Calculated properties

Calculations on orthorhombic FeCoSe₃ (space group Cmc2₁) with PBEsol yield an electronic DOS in a window of about ±0.2 eV centered on the Fermi energy of 0.485 states/eV per atom. With OFR2, we obtain for orthorhombic Mg₃InTe₄ (space group Cmmm) an electronic DOS in a window of about ±0.2 eV centered on the Fermi energy of 0.181 states/eV per atom. Calculations on monoclinic AuAg₂In₄ (space group C2/m) with HSE06 yield an electronic DOS in a window of about ±0.2 eV centered on the Fermi energy of 0.335 states/eV per atom. Calculations on hexagonal LiEuBi (space group P6₃/mmc) (constrained to the LiBaBi lattice) with r2SCAN+SOC (remark: doubtful) yield an electronic DOS in a window of about ±0.2 eV centered on the Fermi energy of 0.737 states/eV per atom. With LDA (VWN), we obtain for rhombohedral PtPd₃Ga₄ (space group R3) an electronic DOS in a window of about ±0.2 eV centered on the Fermi energy of 0.247 states/eV per atom. With HSE06, we obtain for tetragonal BaRu₂BiP (space group I4mm) an electronic DOS in a window of about ±0.2 eV centered on the Fermi energy of 0.351 states/eV per atom, a Hill shear modulus of 32.32 GPa, an aggregate Young's modulus Y (VRH) of 83.89 GPa, an elastic stiffness constant C11 of 132.5 GPa, an elastic stiffness constant C12 of 79.23 GPa and an elastic stiffness constant C13 of 54.57 GPa. Calculations on trigonal TiMo₂S₂Se₄ (space group P3m1) (-3% strain along [1-100], no Poisson relaxation) with MS-B86bl yield an electronic DOS in a window of about ±0.2 eV centered on the Fermi energy of 0.210 states/eV per atom. With PBEsol, we obtain for cubic Sc₃Al (space group Pm-3m) (constrained to the Sc₃Sn lattice) an electronic DOS in a window of about ±0.2 eV centered on the Fermi energy of 1.485 states/eV per atom, a Fermi velocity averaged over the Fermi surface of 2.194 10⁵ m/s, a Hill shear modulus of 40.46 GPa, an aggregate Young's modulus Y (VRH) of 98.23 GPa, an elastic stiffness constant C11 of 98.26 GPa and an elastic stiffness constant C12 of 36.71 GPa. Calculations on Y4Zn3Ga (space group R-3m) with mBEEF yield an electronic DOS in a window of about ±0.2 eV centered on the Fermi energy of 0.800 states/eV per atom. Calculations on rhombohedral PtP (space group R-3m) ((0001)-plane biaxial strain: -1.5%) with r²SCAN yield an electronic DOS in a window of about ±0.2 eV centered on the Fermi energy of 0.535 states/eV per atom, a Fermi velocity averaged over the Fermi surface of 6.060 10⁵ m/s, an energy relative to the unstrained structure of 4.586 meV/atom and an average in-plane stress (σxx + σyy)/2 (tensile > 0) of -2.688 GPa. Calculations on tetragonal MnPd₈ (space group I4/mmm) with HLE17 yield an electronic DOS in a window of about ±0.2 eV centered on the Fermi energy of 0.888 states/eV per atom, an electron spin polarization in an energy window around EF of -41.62 % and a maximum site-projected spin moment of 4.370 μB. With r²SCAN, we obtain for hexagonal NbAl₂ (space group P6₄22) an electronic DOS in a window of about ±0.2 eV centered on the Fermi energy of 0.708 states/eV per atom.